formula; symmetry; system; functional; total energy with respect to the P63mc structure (form 1) [meV atom⁻¹]
cubic SZn; -; -; PET-OMAD-S (machine-learned potential); -1.04
6H-SiC; P63mc; started as P63mc (form 2); SevenNet-l3i5+D3(BJ) (machine-learned potential); -1.14